We ran DFT-PBEsol on tetragonal Ta2Zr [#139] and found that its E_f is 0.1 eV atom⁻¹.